DFT results

r²SCAN run on MoCrPt6 (P4/mmm), +2% (100) biaxial strain finished: magnetization M = 0.58 μB/atom
r²SCAN run on LaNi2TaO6 (R3) finished: magnetization M = 0.00 μB/atom
HSE06 run on CoTiCl6 (R-3), fixed MnTiCl6 cell finished: magnetization M = 0.38 μB/atom
r²SCAN run on VFeNi2 (P4/mmm), -0.5% (001) biaxial strain (remark: doubtful) finished: magnetization M = 0.22 μB/atom